Au2Zn3Sn2 (space group P6_3/mmc), neutral Au_{Zn} (11-fold site), 42 atoms per supercell, pure elements as reference
functional: vdW-DF-C09
remark: doubtful: it includes the strain energy of another functional's geometry
defect formation energy: -0.40 eV

Ca4BiTe2Br (space group Cccm)
functional: r2SCAN+D4
electron effective mass m*: 0.35 m0

PuOBr (space group P4/nmm), (100)-oriented surface, 4.0 Å slab
functional: HSE06
magnetic moment: 1.67 μ_B/atom

GeSi3C3Sn (space group Amm2), B_{C} (4-fold site), 1 in every 12 substituted
functional: HSE06
DOS within ~0.4 eV of E_F: 0.051 states/eV per atom

Ba3NiO4 (space group R-3c), Ga substituting for Ni, 1 in 4
functional: HSE06
remark: doubtful
computed widest band gap in the vicinity of the Fermi level: 1.200 eV

HfV5Nb2Co4 (space group I4/mmm)
functional: PBEsol
computed energy gap: 0.00 eV

V2Ni3 (space group Cmcm), (100)-oriented surface, 12.6 Å slab
functional: PBEsol
vacuum work function: 4.92 eV

WCr4 (space group I4/m)
functional: OFR2
computed energy gap: 0.00 eV